We ran HSE on sulvanite-type Cu3TaTe4 and found that its HSE06 conduction-band complexity factor is 3.2, its smallest principal electron effective mass (HSE06) is 1.42 m0, its effective mass m* of electrons along the axis of largest mass from the HSE06 hybrid functional is 1.42 m0, its smallest HSE06 direct gap between the first and second conduction bands near the band edge is 0.28 eV, its assured Nv*K* for electrons (HSE06) is 3.2 and its assured electron density-of-states effective mass (HSE06) is 3.08 m0.